Compound, Case, Method, Remark, Result
short-circuited MoN(0001)/ZrO₂(001)/MoN(0001) capacitor with a polar Pca2_1 film and Mo-terminated electrodes, "single-domain slab with 8 cation planes, MoN in the NiAs structure strained to fit it, atomically abrupt interfaces, polarization measured from the cubic fluorite structure", spin-polarized r2SCAN+rVV10 on geometries relaxed without spin, the same calculation in HSE06 missed its lab check; the electrode is strained by up to 7.6%, electron Schottky barrier height with polarization pointing away from the interface 1.19 eV; conduction-band offset from the electrode Fermi level (P toward the interface) 1.85 eV; hole Schottky barrier height with polarization pointing away from the interface 3.22 eV; EF − EV at the interface that the polarisation points towards 2.56 eV
SnF4(001), "reaction SnCl3* + F* → Sn vacancy + SnFCl3(g) at a top Sn atom (originally bonded to 6 F), 1.65 nm² cell", RPBE//r2SCAN+rVV10, not checked against measurements; a state may be metastable, energy to desorb the etch product -0.26 eV
Mg in place of Al paired with O in place of N at the 180° domain wall on (11-20) in wurtzite AlN, "the armchair inversion boundary, charge 0, defect at (0.333, 0.667, 0) and (-0.333, 0.333, 0) of the non-polar parent's cell, one defect per 107 Å² of wall, wall moving held flat", LDA on r2SCAN+rVV10 geometries, not checked against measurements, overall DW propagation barrier across the defect site (easier direction) 2.059 eV; highest overall energy barrier for domain-wall motion past the defect in the harder direction 2.062 eV; Eb of the pristine domain wall (same wall area) 1.946 eV
monoclinic (P21/c) ZrO2 with Se on 1.56% of the anion sites, "no external stress, supercell composition Zr₃₂O₆₃Se", LDA, -, average clamped static dielectric constant 20.5; smallest principal value of εr^S (static) 16.6; intermediate principal static dielectric constant (strain-clamped) 21.2; highest principal static k value at fixed strain 23.6